First-principles data

monoclinic zirconium dioxide (space group P2_1/c), Nb_Zr, charge 0, spin 1/2, about C1 symmetry, nucleus: Zr with 7 O at 2.04 to 2.28 Å, 3.32 Å from the atom with the most spin / HSE06 (remark: hardly checked against measurements for such a metal; the isotropic part lacks core polarization) / axial ⁹¹Zr hyperfine coupling b (A∥ = a + 2b) -0.41 MHz